Compound & Symmetry & System & Method & Electron effective mass m* [mₑ] \\
\hline
ice VIII (H2O) & - & - & PBE+D3(BJ) & 0.45 \\
rhombohedral Ag2TaSbO6 & R-3 & +3.6% shear, axes [1-100] and [0001] & PBEsol & 0.29 \\
GeSiO4 & P-3m1 & - & PBEsol+U & 0.51 \\
IF3 & Cmc21 & +4.5% shear strain between [001] and [010] & revTPSS & 2.92 \\